Computed values

| Formula | Case | Theory | Remark | d_avg of the bonds involved in the stretching mode [Å] |
|---|---|---|---|---|
| (101)-oriented alpha-cristobalite SiO2 with 4.9 Q3 Si-OH surface sites per nm² | band of the Si-O stretch of OH bonded to Si (mixed with the motion of the slab's own bonds; one mode per cell) at the reacting site after the step O-HfCl3* + H2 → O-HfHCl2* + HCl (earlier: HfCl4 binds at O-H and loses Cl as HCl), A_cell = 1.6 nm² | HSE06-D3(BJ) | the product may have lower forms | 1.629 |